Task: estimate the PW91 result for Hg3SSeTe (P3m1).
Answer: calculated energy gap 0.00 eV

Q: What does PBE+D3 give for Al4Sb3As (Amm2) (-0.8% isotropic strain within the (001) plane)?
A: The calculated energy gap is 0.46 eV.